Sr₂Hg₄TlIn intermetallic [R3̄m], [0001] axis strained uniaxially by -2.4%
functional: DFT (PBE)
electronic DOS in a window of about ±0.2 eV centered on the Fermi energy: 0.521 states/eV per atom
energy difference ΔE with respect to the unstrained lattice: 1.504 meV per atom
longitudinal stress in uniaxial tension (+) or compression (−): -0.829 GPa